According to r2SCAN+rVV10, LiCa4B3N6 in Im-3m has an E_form of -1.39 eV/atom. At the GGA-PBEsol level, CuSn3S8 in P-3m1 shows an E_form of -0.22 eV/atom. According to r2SCAN meta-GGA, KBH4 in P-4m2 has an E_form of -0.39 eV/atom. When KBH4 (Fm-3m) is measured, the formation enthalpy is -227.4 kJ/mol (298 K). According to GGA-PBEsol, CaP5 in P21/m has an E_form of -0.41 eV/atom.